Calculated properties

Within DFT-r2SCAN, a hexagonal Cr2 Mo1(10-10) slab in #194 (8.2 Å thin film) is found to have a surface energy of 3.17 J/m².
MAX-phase Nb2GaC was studied in optB88-vdW, where its density of states within about 0.4 eV of the Fermi level equals 0.425 states/eV per atom.
a monoclinic Ac1 C1 F1 N2(010) slab in #11 (10.3 Å thin film) was studied in DFT-r2SCAN, where its surface energy equals 0.78 J/m².
A neutral Ni-on-Cr antisite in CrNi2 in I4/mmm (27-atom cell) was studied in HSE12, where its density of states within about 0.4 eV of the Fermi level equals 0.584 states/eV per atom.
Zr on the Er site in rhombohedral Er1 O2 Rb1 in #166 (site fraction 1/7) was studied in DFT-HSE06, where its calculated widest gap near the Fermi level equals 5.036 eV and its calculated gap between filled and empty levels equals 0.000 eV.
Within rVV10, C substituting for B (site 2 of 2) in BS2 in P21/c (1 in 8) is found to have a net spin moment of the cell of 1 μB and a largest spin moment on one atom of 0.221 μB.
Within DFT-PBEsol, TiTaNbRu3 in P4mm (remark: without LO-TO splitting) is found to have a highest zone-center phonon of 289 cm⁻¹.
Within DFT-PBEsol, a (0001) thin film of Co3 Pd1 (thickness ≈ 8 Å, Ni substituted for the outermost Pd) is found to have a work function of 5.08 eV.
A neutral W-on-Al antisite (next to 6 Al and 6 Ti) in Ti4WAl2C3 in R3m (40-atom cell, from the pure elements) was studied in r²SCAN+SOC (remark: doubtful: it includes the strain energy of another functional's geometry), where its formation energy equals 2.37 eV.
Within AM05, a monoclinic Ca2 O7 Ta2(110) slab in #12 (5.4 Å thin film) (remark: doubtful: it includes the strain energy of another functional's geometry) is found to have a surface energy of 0.80 J/m².
Within DFT-r2SCAN, CaMg6Zn6 in P6/mmm is found to have a density of states within about 0.4 eV of the Fermi level of 0.285 states/eV per atom.
Within DFT-r2SCAN, a neutral Au vacancy in trigonal Au1 In1 Ni2 Sb1 in #156 (45-atom supercell, elemental reference states) is found to have a formation energy of 0.70 eV.
a tetragonal Al1 Mn1 Si1(110) slab in #107 (4.2 Å thin film) was studied in DFT-PBEsol, where its work function equals 4.40 eV.
tetragonal Au2 Co4 Mn2 N1 in #139 was studied in DFT-PBEsol, where its density equals 12.09 g/cm³, its mean distance to the nearest neighbour equals 2.078 Å, its lattice constant a equals 5.309 Å, its lattice constant c equals 7.348 Å and its mean distance from Co to its nearest neighbour equals 1.922 Å.
La on the Sr site in cubic Al1 O6 Ru1 Sr2 in #225 (site fraction 1/8) was studied in PET-OMat-S (machine-learned potential) (remark: not the ground state), where its substitution energy equals -2.17 eV.
Within rMS-RPBEl, a hexagonal As1 Ge2 Pd6(10-10) slab in #189 (5.9 Å thin film) is found to have a work function of 4.40 eV.
The (110) surface of half-Heusler ZrPdGe in F-43m (8.6 Å film) was studied in DFT-PBEsol, where its ionization energy equals 3.93 eV.
Within SevenNet-0 (machine-learned potential), rhombohedral Al1 Ga3 Mn3 O12 Y1 in #148 (remark: not the ground state) is found to have a transverse speed of sound in a polycrystal of 3.991 km/s and an elastic Debye temperature of 612.1 K.
Within DFT-PBEsol, Ni4ZnO5 in Immm (remark: not the ground state) is found to have a magnetic moment of 0.59 μB per atom.
Within r²SCAN+SOC, Ti on the Nb site in cubic In1 Nb3 in #223 (site fraction 1/24) (remark: doubtful: the cells may differ in a second way, such as a distortion that only some of them made, so their differences needn't come from the stated change) is found to have a density of states within about 0.4 eV of the Fermi level of 1.163 states/eV per atom.
Within DFT-HSE06, a monoclinic Ca1 F4 Mg1(110) slab in #15 (9.6 Å thin film) is found to have an electron affinity of 0.88 eV.
Within DFT-PBEsol, a tetragonal Ga1 In2 Mg5(100) slab in #139 (4.5 Å thin film) is found to have a density of states within about 0.2 eV of the Fermi level of 0.500 states/eV per atom.
Al on the Co site in tetragonal Co1 Cr2 in #139 (site fraction 1/9) was studied in v2-sregTM, where its density of states within about 0.4 eV of the Fermi level equals 0.925 states/eV per atom.
A (0001) thin film of Ni1 Pd3 (thickness ≈ 9 Å, Zn substituted for the outermost Pd) was studied in DFT-PBEsol, where its density of states within about 0.2 eV of the Fermi level equals 0.710 states/eV per atom.